{"formula": "α-cristobalite SiO2(101) with 4.9 single silanols per nm²", "case": "band of the bend of OH bonded to Si (mixed with the Si-O stretch of OH bonded to Si; one mode per cell) at the reacting site after the step O-HfCl3* + H2S → O-HfCl2(SH)* + HCl (earlier: HfCl4 binds at O-H and loses Cl as HCl), 1.6 nm² cell", "xc": "DFT (PBEsol)", "remark": "not checked against measurements; the product may have lower forms", "out-of-plane IR intensity per cell [km/mol]": 23}